First-principles data

An In atom (bonded to 5 O at 2.04 to 2.38 Å) in amorphous InGaZnO₄ generated with a cooling rate of 270 K/ps (pristine, quenched model 5) was studied in r2SCAN (remark: such values missed their lab check, which had only other elements; a learned potential made the glass), where its ¹¹⁵In quadrupole coupling C_Q (eQV_zz/h) equals 258 MHz and its electric-field-gradient (EFG) asymmetry η equals 0.27. Within LAK on r2SCAN geometries, an In atom (bonded to 5 O at 2.02 to 2.49 Å) in In₂O₃ in the amorphous phase (pristine, quenched model 2) (remark: such values missed their lab check, which had only other elements; a learned potential made the glass) is found to have a ¹¹⁵In quadrupole coupling C_Q (eQV_zz/h) of -262 MHz. An In atom (bonded to 5 O; to 6 O without the defect; 2.61 Å from the defect) at an O vacancy (charge 0; the missing O was bonded to 4 In; nearest metals In at 1.6 Å, In at 2.0 Å, In at 2.2 Å, In at 2.6 Å and Ga at 3.7 Å) in amorphous indium gallium zinc oxide with an atomic ratio of In:Ga:Zn = 4:1:1 was studied in LAK on r2SCAN geometries (remark: such values missed their lab check, which had only other elements; a learned potential made the glass; it may ionize in a larger cell), where its ¹¹⁵In quadrupole coupling C_Q (eQV_zz/h) equals -137 MHz. An In atom (bonded to 6 O; 3.58 Å from the defect) at an O vacancy holding two H (charge +2; as one H on metal and a hydroxyl; the missing O was bonded to 1 In, 1 Ga and 2 Zn; nearest metals Zn at 1.7 Å, Ga at 2.0 Å, Zn at 2.1 Å, In at 3.0 Å and Ga at 3.4 Å) in amorphous indium gallium zinc oxide with an atomic ratio of In:Ga:Zn = 3:1:2 was studied in r2SCAN (remark: such values missed their lab check, which had only other elements; a learned potential made the glass; includes a lasting rearrangement of the glass; the sign means little, as η is near 1), where its ¹¹⁵In quadrupole coupling C_Q (eQV_zz/h) equals 306 MHz and its electric-field-gradient (EFG) asymmetry η equals 0.91. An In atom (bonded to 6 O; 3.01 Å from the defect) at an O vacancy holding one H (charge -1; as H on metal; the missing O was bonded to 4 In; nearest metals Ga at 1.6 Å, In at 2.2 Å, In at 2.3 Å, In at 2.6 Å and In at 3.7 Å) in indium gallium oxide (amorphous, 3 In per 1 Ga) was studied in HSE06 on r2SCAN geometries (remark: such values missed their lab check, which had only other elements; a learned potential made the glass; it may ionize in a larger cell; metals trap two of the electrons, and in HSE06 such forms are almost never as stable as charge +1), where its ¹¹⁵In quadrupole coupling C_Q (eQV_zz/h) equals 231 MHz.